DFT results

Formula  System  Functional  Zero-point contribution to the activation barrier measured from the adsorbed reactant [eV]  ZPE(TS) − ZPE(separated reactants) [eV]  Zero-point energy correction to the adsorption energy prior to reaction [eV]  Zero-point contribution to ΔE$_{rxn}$ from separated reactants to separated products [eV]
α-cristobalite SiO$_2$(101) surface with a coverage of 4.9 Cl/nm²  etch step (*O)SiCl3 + HCl(g) → *OH + SiCl4(g) (HCl breaking the last Si-O back bond; once the site has reacted with 2 HCl), 1.63 nm² surface cell  r²SCAN+rVV10  0.00  0.03  0.03  0.11